clean m-HfO2(001), surface Hf atom (bonded to 4 O, and to O of the adsorbate; 0.8 Å below the adsorbate-free surface's top heavy atom) beside intact adsorbed CO, coverage 0.95 per nm² | r2SCAN on r2SCAN+rVV10 geometries (remark: the surface is metastable, as it has a lower form; a bond of the surface opens) | Hf Bader charge (ground state): 2.56 e | Bader charge on core-ionised Hf, counting the hole's positive charge: 2.70 e